DFT results

Crystal & Space group & System & Method & Volume [Å³/atom] \\
\hline
ordered SnSi1.5Ge0.5C2 & R3m, #160 & at p = 1.5 GPa & DFT (PBEsol) & 14.2 \\
LuSeF & P4/nmm, #129 & - & DFT (PBEsol) & 16.4 \\
SnTiZr2 & P4/mmm, #123 & - & SevenNet-l3i5 (machine-learned potential) & 21.1 \\
ordered AgBr0.5Cl0.5 & Cmmm, #65 & - & DFT (PBEsol) & 28.4 \\